| Crystal | Space group | Case | Functional | Remark | Result |
|---|---|---|---|---|---|
| Sr3MgAs6O18I2 | P3 | - | hybrid DFT (HSE06) | - | calculated minimum direct band gap 1.00 eV |
| MnCrOF2 | P2_1 | - | r2SCAN+U | - | maximum magnetic moment on an individual atom 4.23 Bohr magnetons; saturation magnetic polarisation Js 0.00 T; energy of the lowest non-ferromagnetic order relative to the ferromagnetic state -91 meV per magnetic atom |
| Sr2Co2ScN3 | P2/m | - | DFT (r2SCAN) | - | volume 16 A^3/atom |
| CaSm2O4 | Pbam | - | r2SCANh | - | E_form -3.5 eV per atom |
| Cs3TmSb2 | Ibam | - | DFT (r2SCAN) | - | volume 50 A^3/atom |
| Ga3MoO6 | Cm | - | r2SCAN+U | - | ρ_calc 5.92 g/cm3; formation energy ΔEcp relative to the most competing phases 10 meV per atom |
| NiMn2WO6 | R3 | - | r2SCAN+U | - | maximum magnetic moment on an individual atom 4.15 Bohr magnetons; saturation magnetic polarisation Js 0.00 T; energy of the lowest non-ferromagnetic order relative to the ferromagnetic state -29 meV per magnetic atom |
| La15Ge9O | P63mc | - | DFT (r2SCAN) | - | calculated energy band gap 0.0 eV |
| CrVO3 | R-3 | - | r2SCAN+U | - | net magnetization 0.0 Bohr magnetons per atom |
| Bi2PoTe2 | R-3m | - | r2SCAN+rVV10 | - | E_form -0.2 eV per atom |
| Mg2CoNi3 | R-3m | - | DFT (r2SCAN) | - | maximum magnetic moment on an individual atom 1.85 Bohr magnetons; saturation magnetic polarisation Js 0.42 T; abs((N_↑ − N_↓)/(N_↑ + N_↓)) at EF 49 %; energy of the lowest non-ferromagnetic order relative to the ferromagnetic state 93 meV per magnetic atom |
| Bi2FeO6 | P-3 | double counting: following, bands: pbesol, kelvin: 600 | PBEsol+DMFT at 600 K | - | proportion of states on the magnetic ions at that gap's poorer edge 0.00 % |
| YIn2N3 | P6_3mc | - | DFT (r2SCAN) | the magnetic order is undecided | net magnetization 0.0 Bohr magnetons per atom |
| Mn4Rh2IrGa | I-4m2 | - | DFT (r2SCAN) | - | net magnetization 0.0 Bohr magnetons per atom |
| AuSiAs | R3m | - | r2SCAN+rVV10 | - | ρ_calc 7.45 g/cm3; atomisation energy per atom 3.96 eV per atom |
| Ba5Bi2O2 (201) | P4/mmm | - | r2SCAN+rVV10 | may be polar | surface energy γ 0.7 J/m2 |
| Fe3IrCd | P4/mmm | - | DFT (r2SCAN) | - | maximum magnetic moment on an individual atom 3.09 Bohr magnetons; abs((N_↑ − N_↓)/(N_↑ + N_↓)) at EF 32 %; energy of the lowest non-ferromagnetic order relative to the ferromagnetic state 31 meV per magnetic atom |
| CdZn4Te5 | I-4m2 | - | hybrid DFT (HSE06) | - | calculated minimum direct band gap 2.01 eV |
| GaTa3N6 | P1 | - | DFT (r2SCAN) | - | ρ_calc 9.29 g/cm3; formation energy ΔEcp relative to the most competing phases 150 meV per atom; atomisation energy per atom 6.54 eV per atom |
| Ba2Sm2ZnNiMnFeO10 | P-4m2 | - | r2SCANh | - | ρ_calc 6.90 g/cm3 |
| Fe5SiB2 (103) | I4/mcm | - | DFT (r2SCAN) | - | surface energy γ 2.5 J/m2 |
| Cr4ZnGaC2 | P6_3/mmc | - | DFT (r2SCAN) | - | net magnetization 0.1 Bohr magnetons per atom |
| LaVAl2 | P-1 | - | DFT (r2SCAN) | the magnetic order is undecided | maximum magnetic moment on an individual atom 2.44 Bohr magnetons; saturation magnetic polarisation Js 0.00 T; abs((N_↑ − N_↓)/(N_↑ + N_↓)) at EF 0.00 % |
| Eu3Dy2Si3 | I4/mcm | - | DFT (r2SCAN) | 4f moments left out; the magnetic order is undecided | maximum magnetic moment on an individual atom 6.87 Bohr magnetons; saturation magnetic polarisation Js 0.54 T; abs((N_↑ − N_↓)/(N_↑ + N_↓)) at EF 23 %; energy of the lowest non-ferromagnetic order relative to the ferromagnetic state -1 meV per magnetic atom |